Simulation summary

Formula; Space group; System; Theory; Remark; Result; experiment
SnGe₅Si₂; R3m, rhombohedral; -; PBE; -; "lattice constant a 4.102 Å; lattice constant c 40.18 Å"; -
TlCl(001); Fm3̄m, cubic; film thickness 13.1 Å; PET-OMAD-S (machine-learned potential); -; surface energy 0.07 J/m2; -
IrO2; P42/mnm; Si substituting for Ir, 1 in 8; LDA; -; density of states within about 0.4 eV of the Fermi level 0.422 states/eV per atom; -
Ti₄HgPbC₂; P6̄m2, hexagonal; neutral Ti vacancy defect (Vac_Ti) (site 2 of 2), vs. pure elements, 32 atoms/cell; optB88-vdW; doubtful: it includes the strain energy of another functional's geometry; formation energy 4.55 eV; -
CoPtSi₂; Pmn2₁, orthorhombic; -; PW91; -; density of states within about 0.2 eV of the Fermi level 0.210 states/eV per atom; -
Ge₁₁Si₃; Cm, monoclinic; Al on the Si site (Al_Si) (site 2 of 3), 1-in-9 replacement; PBEsol; doubtful: it includes the strain energy of another functional's geometry; substitution energy 0.20 eV; -
HfAl(112̄0); P6̄m2, hexagonal; film thickness 7.7 Å; PBEsol; doubtful: it includes the strain energy of another functional's geometry; surface energy 1.62 J/m2; -
polar orthorhombic ZrO₂(100); -; film thickness 10.5 Å; PBEsol; -; electron affinity 3.79 eV; ZrO2 (phase not stated): electron affinity 2.4 eV
Zr2Ti2NbN5; Immm; (010) surface, 8.8 Å film; PET-OMAD-S (machine-learned potential); -; surface energy 1.22 J/m2; -
BiRuO₃; R3c, rhombohedral; -; MACE-MPA-0 (machine-learned potential); -; volume 12.8 Å³/atom; -
In₂SeS; R3m, rhombohedral; -; PET-OMAD-S+D3(BJ) (machine-learned potential); -; "shear modulus (Hill average) 19.14 GPa; Young's modulus (Hill average) 48.80 GPa; elastic constant C11 75.15 GPa; elastic constant C12 26.66 GPa; elastic constant C13 17.41 GPa; elastic constant C33 57.16 GPa"; -
GaAlAs₂; P1, triclinic; Pb on the Al site (Pb_Al) (site 1 of 3), 1-in-6 replacement; PBE; -; "lattice constant a 4.109 Å; lattice constant b 7.122 Å; lattice constant c 10.88 Å; mean distance from the doped site to its 4 nearest neighbours 2.753 Å; change in volume per atom 3.994 %"; -
Zr₂CAl MAX phase(101̄0); P6₃/mmc, hexagonal; film thickness 8.5 Å; r²SCAN; -; surface energy 2.22 J/m2; -
NaLuO₂; I4₁/amd, tetragonal; -; PBE; -; "lattice constant a 4.514 Å; lattice constant c 9.979 Å; density 7.511 g/cm³; mean distance to the nearest neighbour 2.224 Å; shortest distance between two atoms 2.207 Å"; -
TaTiRu₂(110); P4/mmm, tetragonal; film thickness 8.7 Å; PBE; doubtful; density of states within about 0.2 eV of the Fermi level 0.714 states/eV per atom; -
cubic perovskite KMnF3; Pm-3m; -; PBEsol+U; -; largest spin moment on one atom 4.662 μB; ordered moment 5 μB (perovskite, for Mn)